Computed values

amorphous AlOF (a-AlOF), reaction Al* + 3 F* + 3 SiH4(g) → Al vacancy + AlH3(g) + 3 SiH3F(g) at a top Al atom (originally bonded to 4 F and 2 O), restructured surface, 1.39 nm² supercell by HSE06-D3(BJ)//r2SCAN+rVV10 (remark: r2SCAN+rVV10 missed its lab check on which materials etch; one site of one small amorphous model) => overall reaction energy per atom removed 7.09 eV
Y+Nb co-substituted ZrO2 with the tetragonal P42/nmc structure (cation-site fractions: 12.5% Y, 12.5% Nb), zero external stress, random alloy modelled by one Zr24Y4Nb4O64 SQS by LDA (remark: not checked against measurements) => theoretical band gap (counting any defect levels) 3.3 eV
a 5-layer stack of WSe2 in AbA CaC AbA CaC AcA stacking, sites lettered from the bottom, anions in capitals by LDA (remark: not checked against measurements) => lattice constant (fixed at the lone layer's) 3.252 Å, electrostatic potential step (vacuum above minus below) 66.4 mV, out-of-plane 2D polarization (positive upward) 0.588 pC/m
intermetallic Al3Sc (Pm-3m, no. 221), He bound to the Al vacancy, He with 8 Al and 4 Sc neighbors by r2SCAN+rVV10 on rescaled r2SCAN geometries (remark: not checked against measurements) => binding energy of interstitial He to the vacancy (positive if they attract, without zero-point energy) 1.71 eV, binding energy of interstitial He to the vacancy (positive if they attract, with zero-point energy from r2SCAN) 1.75 eV
bare InP(110) surface, reaction Si (adatom) + In (top layer) → Si (top layer) + In (adatom) (an adatom's exchange into the top layer), periodic surface cell, 1.47 nm² by HSE06-D3(BJ)//r2SCAN+rVV10 (remark: not checked against measurements) => activation barrier 0.52 eV, reverse barrier 1.75 eV
F_W defect 5.1 Å beneath the Si-terminated surface of tetragonal WSi2(112), F does not stay on-site when relaxed by r2SCAN+rVV10 on rescaled rev-vdW-DF2 geometries (remark: the same calculation in rev-vdW-DF2 missed its lab check on pure metals) => substitution energy (F taken from gaseous HF minus ½ H2, W returned to solid W) 3.86 eV
the gas-phase dissociation GeMeBr → GeBr + CH3 by B2GP-PLYP-D3(BJ)//ωB97X-D3(BJ) (remark: not checked against measurements) => bond dissociation energy at 0 K 2.63 eV
Si-terminated IrSi(011) with one Ir atom 0.8 Å below the surface replaced by Sb, off-site relaxation of Sb, indices for a cell with b < a < c by BEEF-vdW on rescaled rev-vdW-DF2 geometries (remark: the same calculation in rev-vdW-DF2 missed its lab check on pure metals; metastable, as the impurity lies lower away from the site) => substitution energy (Sb taken from gaseous SbH3 minus 3/2 H2, Ir returned to solid Ir) -0.58 eV
O interstitial in 1:4:1 (In:Ga:Zn) amorphous In-Ga-Zn oxide, charge -2, as an oxide ion, with O bonded to Ga at 1.82 Å, Ga at 1.87 Å, In at 2.15 Å by r²SCAN (remark: a learned potential made the glass) => highest harmonic wavenumber of the defect's atoms, with the host held 707 cm-1, Bader charge of that O -1.33 e
an isolated pair of neutral Sc and Te atoms, lowest electronic state found, relative to the separate atoms by scalar-relativistic ωB97M-V (remark: not checked against measurements) => interaction energy (2 Å apart) 0.241 eV, interaction energy (2.2 Å apart) -2.166 eV
amorphous sp²-bonded BN, one Ar atom, at one cell's bottleneck, centred 2.09 Å from the nearest atom of the undisturbed glass, closest contact Ar to B 2.32 Å by r2SCAN on r2SCAN+rVV10 geometries (remark: not checked against measurements; the glass is a bond-switching model; bonds of the glass change; counted from a lower form of the glass; one of the path's saddles is unconfirmed, so the barrier may be too low) => barrier to permeation (highest point of the easiest path through the glass, relative to the free gas) 4.63 eV, barrier to diffusion (highest point of the easiest path through the glass, relative to the lowest site) 4.65 eV
bare Ru(0001), Hf atom (bonded to 4 N, and to Ru of the surface) of intact adsorbed Hf(NMe2)4, coverage 0.99 per nm² by PBEsol ΔSCF on r2SCAN+rVV10 geometries (remark: not checked against measurements; less sure for a transition metal in a compound) => core-level Hf 4f7/2 binding-energy shift (relative to Hf bonded to 4 N in gaseous Hf(NMe2)4, after adding the adsorbate-free surface's work function) 0.11 eV
alpha-Al2O3 (R-3c, no. 167), (H(i)–O(i)) defect complex, charge -1, atom: Al with 7 O at 1.87 to 2.26 Å, 1.9 Å from the defect by PBEsol ΔSCF on r2SCAN geometries (remark: such values missed their lab check, which had only other elements) => core-level Al 2p binding-energy shift (relative to the perfect crystal) -0.34 eV
Ru(EtCp)2 adsorbed on fluorinated monoclinic ZrO2(-111), with 18.0 F per nm², molecularly adsorbed at 0.75 per nm² by ωB97M-V//r2SCAN+rVV10 (remark: not checked against measurements; the surface is metastable, as it has a lower form) => adsorption energy (negative if bound) -0.84 eV
interstitial N at the Σ5 (310)[001] symmetric tilt grain boundary in CsCl-type RuAl, 3.55 solute atoms per nm² by PBEsol + Landauer transport (remark: the same calculation in r2SCAN missed its lab check on pure metals' clean boundaries) => specific resistance added to the clean boundary's 0.5 fΩ m², specific resistance 2.73 fΩ m², mean electron reflection probability 78.2 %, Landauer conductance per area 0.2861 ×10¹⁵ S/m²
the reaction CH2N* → HCN* + H* on Si-terminated C54-TiSi2(111) by harmonic transition-state theory on r2SCAN+rVV10//rev-vdW-DF2 (remark: the same calculation in rev-vdW-DF2 missed its lab check on barriers) => log10 of the forward rate constant in s⁻¹ (200 °C) 7.7, log10 of the forward rate constant in s⁻¹ (300 °C) 8.6, log10 of the forward rate constant in s⁻¹ (400 °C) 9.3, log10 of the backward rate constant in s⁻¹ (300 °C, per site at unit coverages) 9.0
low-density a-InGaZnO4 model with ρ = 5.24 g·cm⁻³, O atom (bonded to 1 In, 1 Ga and 1 Zn at 1.87 to 2.24 Å), quenched, defect-free, sample ID 5 by r²SCAN (remark: such values missed their lab check; a learned potential made the glass) => quadrupole coupling C_Q of ¹⁷O 4.75 MHz, field-gradient asymmetry η 0.67
gallium antimonide GaSb (F-43m, no. 216), ISF lying in the (111) plane, 2×10²⁰ h⁺/cm³ in the valence band by r²SCAN (remark: not checked against measurements) => fault energy 47.6 mJ/m²
MgF2(110), reaction Mg* + F* + H2(g) → MgH* + HF(g) at a top Mg atom (originally bonded to 5 F), 1.58 nm² cell by r2SCAN+rVV10 (remark: not checked against measurements; a state may be metastable) => reaction energy of the ligand's uptake 2.60 eV
P42/nmc ZrO2 containing 6.25 cation% Gd, 6.25 cation% Sc and compensating vacancies on 3.12% of O sites, zero external stress, random alloy modelled by one Zr28Gd2Sc2O62 SQS by HSE06 (remark: not checked against measurements; the tetragonal cell is distorted, and is tetragonal only on average) => shortest edge of the pseudocubic cell 5.112 Å, middle edge of the pseudocubic cell 5.130 Å, longest edge of the pseudocubic cell 5.133 Å
β-Si3N4 (P63/m, no. 176), P(N) defect, charge +1, spin 1/2, on the N site with 3 Si at a mean 1.73 Å, about C3h symmetry, nucleus: Si with 4 N at 1.73 to 1.76 Å, 3.38 Å from the atom with the most spin, mean of 6 alike by DD-PBE0 on HSE06 geometries (remark: this charge is never the stable one; the isotropic part lacks core polarization) => isotropic ²⁹Si hyperfine coupling a 2.80 MHz, axial ²⁹Si hyperfine coupling b (A∥ = a + 2b) -0.51 MHz
intermetallic HfIr3 (Pm-3m, no. 221), after r2SCAN structural relaxation by r2SCAN + SOC => product ρλ of resistivity and mean free path (constant mean free path) 8.98 ×10⁻¹⁶ Ω m²
reaction SnClBr3(g) + e⁻ → SnClBr2⁻(g) + Br(g) by CCSD(T)//ωB97X-D3(BJ) (remark: not checked against measurements) => thermochemical threshold energy at 0 K -1.09 eV
gaseous GeMe3(Me-amd)⁺, doublet, cation of: (N,N'-dimethylacetamidinato)trimethylgermane by ωB97X-D3(BJ) => Ge-C distance (center to ligand) 1.937 Å, shortest Ge-N distance (center to ligand) 2.017 Å, longest Ge-N distance (center to ligand) 2.868 Å, smallest C-Ge-C angle 111 degrees, largest C-Ge-C angle 118 degrees, smallest C-Ge-N angle 79 degrees
amorphous In-Ga-O with In:Ga = 2:1, O atom (bonded to 1 In and 2 Ga; 3.02 Å from the defect) at an O vacancy (charge 0; the missing O was bonded to 2 In and 1 Ga; nearest metals In at 1.7 Å, In at 1.7 Å, Ga at 2.6 Å, Ga at 3.1 Å and Ga at 3.3 Å) by LAK on r2SCAN geometries (remark: such values missed their lab check; a learned potential made the glass; it may ionize in a larger cell) => quadrupole coupling C_Q of ¹⁷O 4.85 MHz
HCOOH* dissociation to COOH* + H* on CO/Rh(111) with 9.9 CO species/nm², cell cross-section 1.01 nm^2 by RPBE//rev-vdW-DF2 (remark: the clean surface's value is doubtful) => energy of the transition state less that on the clean surface, both relative to the gas 1.12 eV
non-crystalline In–Ga–Zn oxide with [In]:[Ga]:[Zn] = 4:1:1, O atom (neighbours In at 2.05 Å (which has 5 O), In at 2.07 Å (5 O), In at 2.14 Å (4 O); 2.44 Å from the defect) at an O vacancy (charge 0; the missing O was bonded to 4 In; nearest metals In at 1.6 Å, In at 2.0 Å, In at 2.2 Å, In at 2.6 Å and Ga at 3.7 Å), 1 eV broadening, energies calibrated against the measured ZnO peak by LAK with a full core hole on r2SCAN geometries (remark: not checked against measurements; a learned potential made the glass; it may ionize in a larger cell) => peak cross-section of the O K-edge absorption (1st of 3 peaks) 0.99 Mb, peak cross-section of the O K-edge absorption (2nd of 3 peaks) 0.73 Mb, peak cross-section of the O K-edge absorption (3rd of 3 peaks) 0.55 Mb
the gas-phase dissociation SiHMeCl2 → SiHMeCl + Cl by ωB97M-V//ωB97X-D3(BJ) (remark: not checked against measurements) => bond dissociation energy at 0 K 4.92 eV
third intermediate in the aqueous cleavage of the Nb-O bond of NbO(OH)2-ONbO(OH)2 (a cluster model of Nb2O5) by HF2⁻, 3 further explicit waters, etchant at 1 mol/L, a path on which the metal first binds the new group; at this point: with the bond whole and a new group other than water on the metal by B3LYP-D4/C-PCM => Nb-O distance (bond to the leaving group) 2.101 Å
reaction NH3* + I* → NH2* + HI* on Si-terminated ZrSi2(021) (axes c < a < b) by RPBE//rev-vdW-DF2 => activation barrier from the separately adsorbed reactants 1.51 eV
bare monoclinic HfO2(001), etch step HF(g) → F (on 2 Hf) + H (on 1 O) (HF splitting its H-F bond, starting over Hf and O), 1.06 nm² cell by ωB97M-V//r2SCAN+rVV10 (remark: not checked against measurements; the surface is metastable, as it has a lower form) => reaction energy (from the separated reactants to the product) -1.94 eV
Si(100)-(2×1), with one F on each dimer atom, etch step (*Si)2(*SiF)SiF + F2(g) → (*Si)2SiF2 + *SiF2 (F2 breaking the Si-Si dimer bond), 1.18 nm² cell by r2SCAN+rVV10 => zero-point correction to the reaction energy (from the separated reactants to the product) 0.09 eV